First-principles data

formula & system & theory & remark & result \\
\hline
(0001) surface of α-quartz (SiO$_{2}$) with 9.7 geminal silanol groups per nm² & C atom (in CH2O; bonded to 2 H and O, and to O of the surface) of reacted HCHO (turned into CH3O2 (with OH from the slab, on Si)), coverage 0.70 per nm² & r2SCAN+rVV10 & other products may be lower & bond length C-H 1.09 Å; bond length C-O 1.44 Å; bond length C-O (to the surface) 1.38 Å; height above the adsorbate-free surface's top heavy atom 1.3 Å \\
hydroxylated (0001) surface of α-Al$_{2}$O$_{3}$ with a bridging OH density of 15.3 nm⁻² & C atom (in C2H6In; bonded to 3 H and In; one of 2 alike) of the adsorbed product of the step O-H* + InMe3 → O-InMe2* + CH4, coverage 0.73 per nm² & r2SCAN+rVV10 & the product may have lower forms & bond length C-H 1.09 Å; bond length C-In 2.20 Å; height above the adsorbate-free surface's top heavy atom 2.9 Å \\